the gas-phase dissociative electron attachment e⁻ + Hmmp → CH3OCH2C(CH3)OH⁻ + CH3, parent molecule: 1-methoxy-2-methyl-2-propanol by PBE0-D3(BJ)//ωB97X-D3(BJ) (remark: not checked against measurements) => thermochemical threshold at 0 K 3.53 eV
gas-phase EI fragmentation pathway MoOF2 + e⁻ → MoOF + F⁺ + 2e⁻ by PBE0-D3(BJ)//ωB97X-D3(BJ) (remark: not checked against measurements) => thermochemical threshold at 0 K 22.87 eV
loss of Cl⁻ from SnCl3(OSiH3) on gas-phase electron attachment to leave neutral SnCl2(OSiH3) by B2GP-PLYP-D3(BJ)//ωB97X-D3(BJ) (remark: not checked against measurements) => thermochemical threshold at 0 K 0.04 eV
gas-phase dissociative ionization e⁻ + Ir(MeCp)(chd) → Ir(MeCp)⁺ + chd + 2 e⁻, chd: 1,3-cyclohexadiene by r2SCAN-D4//ωB97X-D3(BJ) (remark: not checked against measurements) => thermochemical threshold at 0 K 11.21 eV
gas-phase EI fragmentation pathway ZrCl3(NSi2H6) + e⁻ → ZrCl2(NSi2H6) + Cl⁺ + 2e⁻ by B2GP-PLYP-D3(BJ)//ωB97X-D3(BJ) (remark: not checked against measurements) => thermochemical threshold at 0 K 17.95 eV
electron-impact fragmentation of HfF3(OH) gas into the cation HfF2(OH)⁺ and the atomic anion F⁻ by r2SCAN-D4//ωB97X-D3(BJ) (remark: not checked against measurements) => thermochemical threshold at 0 K 11.08 eV
the gas-phase dissociative electron attachment e⁻ + C2HCl3 → CHClCCl⁻ (as loosely held pieces) + Cl, parent molecule: trichloroethylene by ωB97M-V//ωB97X-D3(BJ) (remark: not checked against measurements) => thermochemical threshold at 0 K 0.89 eV
loss of Cl⁻ from SiCl2(AsH3) on gas-phase electron attachment to leave neutral SiCl(AsH3) by CCSD(T)//ωB97X-D3(BJ) (remark: not checked against measurements) => thermochemical threshold at 0 K 0.64 eV
gas-phase dissociative electron attachment e⁻ + IrCp(cod) → Ir(cod)⁻ + Cp, cod: 1,5-cyclooctadiene by PBE0-D3(BJ)//ωB97X-D3(BJ) (remark: not checked against measurements) => thermochemical threshold at 0 K 4.50 eV
gas-phase EI fragmentation pathway TeCl3 + e⁻ → TeCl2 + Cl⁺ + 2e⁻ by r2SCAN-D4//ωB97X-D3(BJ) (remark: not checked against measurements) => thermochemical threshold at 0 K 14.95 eV
gas-phase ion-pair formation e⁻ + BMe2(OAc) → BMe(OAc)⁺ + CH3⁻ + e⁻ by ωB97M-V//ωB97X-D3(BJ) (remark: not checked against measurements) => thermochemical threshold at 0 K 9.88 eV
loss of Br⁻ from InBr3 on gas-phase electron attachment to leave neutral InBr2 by PBE0-D3(BJ)//ωB97X-D3(BJ) (remark: not checked against measurements) => thermochemical threshold at 0 K -0.16 eV